{"formula": "Al2GaN3", "sg": "P3m1", "xc": "DFT-PBEsol", "remark": "without LO-TO splitting", "highest phonon wavenumber at q = 0 (without LO–TO splitting) [cm^-1]": 823}
{"formula": "trigonal LaAgOSe", "sg": "P3m1, #156", "case": "lattice parameters set to LaAgOTe values", "xc": "SevenNet-l3i5+D3(BJ) (machine-learned potential)", "remark": "without LO-TO splitting", "highest phonon wavenumber at q = 0 (without LO–TO splitting) [cm^-1]": 248}
{"formula": "monoclinic ordered Ba0.5Sr0.5InAs", "sg": "Pm, #6", "xc": "MACE-MPA-0 (machine-learned potential)", "remark": "without LO-TO splitting", "highest phonon wavenumber at q = 0 (without LO–TO splitting) [cm^-1]": 153}
{"formula": "orthorhombic ordered InP0.25As0.5Sb0.25", "sg": "Pmm2, #25", "xc": "DFT (LDA)", "remark": "without LO-TO splitting", "highest phonon wavenumber at q = 0 (without LO–TO splitting) [cm^-1]": 312}